Simulation summary

Within ωB97M-V without VV10//ωB97X-D3(BJ), gaseous GeH2(SMe2) (name: (dimethyl sulfide)dihydridogermanium) is found to have a magnitude of the dipole moment of 4.27 D.
Within transition-state theory on r2SCAN+rVV10, the reaction O-H* + Hf(MeCp)2Me(OMe) → O-Hf(MeCp)2(OMe)* + CH4 (Hf(MeCp)2Me(OMe) = methoxo(methyl)bis(methylcyclopentadienyl)hafnium) on amorphous Ta2O5 with 4.7×10¹⁴ OH/cm² (1.27 nm² slab cell, gas phase at 10 Pa) (remark: this method missed its lab check on sticking probabilities; one patch of a glass that a learned potential made; the slab has a lower form) is found to have a log10(k_−1/s⁻¹) for the reverse step at 250 °C of -7.5 and a log10 γ (γ = reaction probability per collision) at 250 °C of 0.0.
Within r2SCAN+rVV10, CF3COOH on the bare Cu2O(111) surface (undissociated, 0.81 molecules/nm²) (remark: at best metastable, as a reacted form is lower in r2SCAN+rVV10) is found to have a minimum O-Cu distance between adsorbate O and surface Cu of 1.91 Å, a largest C-O bond length change upon adsorption of 0.026 Å, a maximum change in C–C bond length upon adsorption of -0.008 Å and a largest C-F bond length change upon adsorption of -0.005 Å.
an intermediate of the gas-phase ligand exchange Ti(N(CH3)2)3Cp + BH3 → TiH(N(CH3)2)2Cp + BH2N(CH3)2 (singlet spin state, old bonds retained alongside the new) was studied in r2SCAN-D4//ωB97X-D3(BJ) (remark: not checked against measurements), where its enthalpy relative to the separated reactants at 298 K equals -166.2 kJ mol⁻¹.
inverse perovskite Ba3PbO in #221 (r2SCAN-optimized geometry) was studied in PBEsol + Boltzmann transport with a constant mean free path (remark: not checked against measurements; without dispersion, so weakly bound layers or chains may lie too far apart; its Fermi surface is small, so slight doping could change this greatly; it has a gap, or nearly one, in some functional, so may be no metal), where its transverse orbital magnetoresistance ratio averaged over three axes for field times mean free path of 100 T nm equals 18 %, its transverse orbital magnetoresistance ratio averaged over three axes for field times mean free path of 1000 T nm equals 340 %, its longitudinal orbital magnetoresistance Δρ/ρ at Bℓ = 100 T nm, averaged over three axes equals 3.5 % and its longitudinal orbital magnetoresistance Δρ/ρ at Bℓ = 1000 T nm, averaged over three axes equals 17 %.
Be_Si in 4H-silicon carbide (at the h site of Si, total magnetic moment 1 μ_B for q = -1 and 0 μ_B for q = -2) was studied in HSE06 hybrid DFT, where its trap level Et − Ev (1-/2-) equals 1.13 eV and its trap depth Ec − Et (1-/2-) equals 2.01 eV. When SiC (phase not stated) is measured, the defect level above the valence band is 0.42 eV (for Be, Hall mobility, acceptor, one of two levels of double acceptor, simplified analysis, Hall measurements) and the defect level above the valence band is 0.6 eV (for Be, acceptor, second of two levels, simplified model analysis, Hall measurements).
Within transition-state theory on r2SCAN+rVV10, MoO2Cl2 adsorbed on a full inhibitor layer of pyridine (bound by pyridine → C5H4N* + ½ H2; 4.7 per nm²), less one molecule per cell, on bare Cu(111) slab (1.48 nm² slab cell, gas phase at 10 Pa) (remark: not checked against measurements; the inhibitors move aside, over an unknown barrier; with estimated vibrations) is found to have a base-10 logarithm of the equilibrium fractional coverage of the intact adsorbate at 400 °C, without reactions of -1.5.
Phosphorus replacing antimony at the intrinsic stacking fault on the (111) plane in cubic aluminum antimonide (AlSb) in #216 (charge state 0) was studied in HSE06 on r2SCAN geometries (VASP) (remark: not checked against measurements), where its E_seg at the site nearest the fault plane, negative for binding equals 0.017 eV and its ΔE_seg (most favorable site near the fault, negative = segregation favored) equals 0.005 eV.
CsCl-type RhGa (r2SCAN-optimized geometry) was studied in LAK, where its average Fermi velocity equals 8.14 ×10⁵ m/s.
Within PBEsol ΔSCF on r2SCAN+rVV10 geometries, a surface Mo atom (bonded to 2 O and 10 Mo, and to O of the adsorbate; 1.1 Å below the adsorbate-free surface's top heavy atom) beside the adsorbed product of the step MeOH → OMe* + H* (MeOH dissociates at a bond to H) on Mo(110)-(2×1) with 0.5 ML of O in threefold hollow sites (coverage = 0.89/nm2) (remark: the product may have lower forms) is found to have a binding energy of the Mo 3d5/2 photoemission line (zero at the Fermi level, calibrated using one measured line) of 228.36 eV and a Mo 3d5/2 BE shift from the substrate signal of 0.46 eV.
the H⁻ + MoF3⁺ ion-pair channel of gas-phase MoHF3 under electron impact was studied in CCSD(T)//ωB97X-D3(BJ) (remark: not checked against measurements), where its minimum energy thermochemically required for the reaction at 0 K equals 11.27 eV.
GaN in the P63mc structure containing 6.1×10²⁰ germanium impurities per cubic centimeter on 1.39% of the gallium lattice positions (regularly spaced neutral dopants, constrained to the pristine r2SCAN cell, no SO coupling) was studied in LAK on r2SCAN geometries (remark: not checked against measurements), where its band velocity renormalization v/v_undoped at the Fermi surface (corrected for Brillouin-zone folding) equals 1, its Fermi-surface spectral weight of the unfolded band equals 98 %, its germanium admixture in the band at the Fermi energy equals 1.5 % and its projection of the pristine host band onto the atom the dopant replaces, at the Fermi surface equals 0.5 %.
Within r2SCAN+rVV10, MoCl5 adsorbed on a full inhibitor layer of trichloro(propyl)silane (bound by Si(nPr)Cl3 + H* → SiC3H7Cl2* + HCl; 2.6 per nm²), less one molecule per cell, on amorphous Si3N4 with surface densities of 4.3 NH2 and 4.3 NH per nm² (1.16 nm² of surface per supercell) (remark: one patch of a glass that a learned potential made; the slab has a lower form) is found to have a d_min(Cl_molecule–H_surface) of 2.32 Å, a d_min(Mo_molecule–N_surface) of 2.30 Å, a vertical position of the precursor's Mo atom relative to the topmost non-hydrogen atom of the unperturbed layer, positive above of -1.6 Å and a net Bader charge on the adsorbed molecule of -0.22 e.
Tetrakis(dimethylamido)hafnium adsorbed on a full inhibitor layer of (dimethylamino)trimethylsilane (bound by SiMe3(NMe2) + H* → SiC3H9* + C2H7N; 2.7 per nm²) on amorphous WO3 surface bearing 4.1 OH groups per square nanometer, a model of the native oxide on W metal (1.46 nm² slab cell, gas phase at 10 Pa) was studied in transition-state theory on HSE06-D3(BJ)//r2SCAN+rVV10 (remark: not checked against measurements; one patch of a glass that a learned potential made; with estimated vibrations), where its base-10 logarithm of the equilibrium fractional coverage of the intact adsorbate at 250 °C, without reactions equals -8.8.
Within transition-state theory on ωB97M-V//r2SCAN+rVV10, the reaction WF6 → WF5* + F* at a full inhibitor layer of (dimethylamino)trimethylsilane (bound by SiMe3(NMe2) + H* → SiC3H9* + C2H7N; 2.8 per nm²), less one molecule per cell, on amorphous SiO2 with 4.1×10¹⁴ OH/cm² (1.45 nm² slab cell, gas phase at 10 Pa) (remark: not checked against measurements; an unconfirmed saddle; one patch of a glass that a learned potential made; the slab has a lower form; with estimated vibrations) is found to have a log10 of the rate constant from the adsorbed state in s⁻¹ at 400 °C of 6.7.
wz-GaN:Zn,Zr with 16.7% Zn and 16.7% Zr as percentages of all cation sites ((0001) film, -2% biaxial strain, one Ga32Zn8Zr8N48 SQS) was studied in r2SCAN+rVV10, where its mean in-plane Born effective charge of N (plane normal to c) equals -2.77 e and its mean Z*33 of N (3 ∥ c) equals -2.93 e.
Within HSE06 hybrid DFT, a substitutional fluorine impurity (F_O) in amorphous InGaZnO4 prepared by melt quenching at 270 K/ps (site: O, original neighbors: Ga 1.88 Å, Ga 1.91 Å, Zn 2.09 Å, In 2.28 Å, Fermi level: CBM, reference states: ½F2 and ½O2) (remark: a learned potential made the glass; not checked against measurements; one site in one model; may include the glass's own relaxation) is found to have a formation energy at charge +1 of -0.58 eV.
Within harmonic transition-state theory on r2SCAN+rVV10//rev-vdW-DF2, *WBr5 → *WBr4 + *Br on t-WSi2(112) (tetragonal phase, Si-terminated) (remark: the same calculation in rev-vdW-DF2 missed its lab check on barriers; the surface itself rearranges; the barrier may be too low, as DFT didn't follow the whole path) is found to have a log10 of the reverse rate constant in s⁻¹ at 300 °C, per site at unit coverages of 7.2.
N_As in zinc-blende indium arsenide in #216 (charge state q = 0) was studied in HSE06 hybrid DFT, where its N self-force constant (same in all directions) equals 10.3 eV/Å².
A Ga atom (neighbours O at 1.83, 1.83, 1.86 and 1.87 Å; nearest metal Zn at 3.12 Å; 4.72 Å from the defect) at an O vacancy (charge +1; the missing O was bonded to 2 Ga and 2 Zn; nearest metals Ga at 1.9 Å, Zn at 1.9 Å, Zn at 2.5 Å, Zn at 3.0 Å and Ga at 3.1 Å) in a-GaZnO (Ga:Zn = 1:1) was studied in LAK on r2SCAN geometries (remark: not checked against measurements; a learned potential made the glass; the isotropic part lacks core polarization; this form is never the stable one in HSE06), where its isotropic hyperfine parameter for ⁶⁹Ga equals 128 MHz, its principal ⁶⁹Ga hyperfine coupling constant of smallest magnitude equals 123 MHz, its principal ⁶⁹Ga HFCC (middle in magnitude) equals 123 MHz and its ⁶⁹Ga hyperfine principal value (largest in magnitude) equals 137 MHz.
Within PBE0-D3(BJ)//ωB97X-D3(BJ), the dissociative attachment process e + RuO2Br → O⁻ + RuOBr in the gas phase (remark: not checked against measurements; a ground state's spin is unsure) is found to have a minimum energy thermochemically required for the reaction at 0 K of 3.36 eV.
The reaction O-H* + AlMe2(OiPr) → O-AlMe(OiPr)* + CH4 (AlMe2(OiPr) = isopropoxodimethylaluminium) at a full inhibitor layer of aniline (bound by aniline + OH* → C6H6N* + H2O; 4.5 per nm²) on amorphous Al2O3 with 7.2×10¹⁴ OH/cm² (1.11 nm² slab cell, gas phase at 10 Pa) was studied in transition-state theory on rev-vdW-DF2//r2SCAN+rVV10 (remark: not checked against measurements; one patch of a glass that a learned potential made; the slab has a lower form; with estimated vibrations), where its Ea(from adsorbed state, 250 °C) in the Arrhenius rate law equals 1.38 eV, its log10 of the rate constant from the adsorbed state in s⁻¹ at 250 °C equals -4.9 and its log10 γ (γ = reaction probability per collision) at 250 °C equals -19.1.
Within r2SCAN meta-GGA, an isolated [0001] wire in vacuum, 1 nm in diameter, of hexagonal osmium (Os) in #194 (24 atoms per period) (remark: this method missed its lab check on elements' work functions; magnetic here, unlike the bulk, perhaps spuriously) is found to have a workfunction ϕ of 4.94 eV.
Within HSE06 ΔSCF, a Ga atom (bonded to 3 O at 1.82 to 1.84 Å and 1 N at 1.86 Å; bonded to the added N; 6.8 Å into the amorphous InGa3Zn2O8 from the interface) at an O vacancy with added N (charge -1; 6.2 Å into the amorphous InGa3Zn2O8 from the interface) in a stack of amorphous HfO2 on amorphous InGa3Zn2O8 (remark: atoms' shifts narrowly missed their lab check; one small model of the interface; includes a wider rearrangement of the stack) is found to have a ΔBE(Ga 2p) vs. the interior mean of defect-free amorphous InGa3Zn2O8 of -0.88 eV.